At the DFT-LDA level, wurtzite GaN with 16.7% La on the cation sublattice ((0001) film, εxx = εyy = +2%, single SQS cell (Ga40La8N48)) (remark: not checked against measurements) shows a static dielectric tensor component ε11 = ε22 at constant strain (3 ∥ c) of 13.65 and a clamped static relative permittivity along the c axis of 15.25.

At the DFT (PBEsol) level, wurtzite AlN with Zn on 33.3% of the cation sites and Ta on 16.7% of the cation sites (stress-free, one quasi-random Al24Zn16Ta8N48 cell) (remark: functionals disagree widely) shows a static dielectric tensor component ε11 = ε22 at constant strain (3 ∥ c) of 11.20 and a clamped static relative permittivity along the c axis of 20.88.

According to r2SCAN meta-GGA, w-Zn0.67Mg0.33O with 4.17% Ce and 4.17% compensating vacancies on the cation sublattice (cell and ions relaxed to zero stress, single Zn28Mg16Ce2O48 SQS cell) (remark: not checked against measurements) has a static dielectric tensor component ε11 = ε22 at constant strain (3 ∥ c) of 8.08 and a clamped static relative permittivity along the c axis of 10.94.

According to DFT-LDA, wurtzite GaN with 12.5% B on the cation sublattice (cell and ions relaxed to zero stress, single Ga42B6N48 SQS cell) (remark: not checked against measurements) has a static dielectric tensor component ε11 = ε22 at constant strain (3 ∥ c) of 9.94 and a clamped static relative permittivity along the c axis of 11.13.

At the r2SCAN meta-GGA level, wurtzite Al0.75Sc0.25N with Ga on 33.3% of the cation sites (stress-free, one quasi-random Al20Ga16Sc12N48 cell) shows a static dielectric tensor component ε11 = ε22 at constant strain (3 ∥ c) of 9.69 and a clamped static relative permittivity along the c axis of 12.08.

According to r2SCAN+rVV10, wurtzite AlN with Sc on 50% of the cation sites ((0001) film at -3% biaxial strain, one quasi-random Al24Sc24N48 cell) (remark: not checked against measurements) has a static dielectric tensor component ε11 = ε22 at constant strain (3 ∥ c) of 9.91 and a clamped static relative permittivity along the c axis of 13.45.

According to r2SCAN+rVV10, wurtzite AlN co-doped with Zn (4.17% of cation sites) and V (2.08% of cation sites) (cell and ions relaxed to zero stress, single Al45Zn2VN48 SQS cell) has a static dielectric tensor component ε11 = ε22 at constant strain (3 ∥ c) of 8.28 and a clamped static relative permittivity along the c axis of 9.93.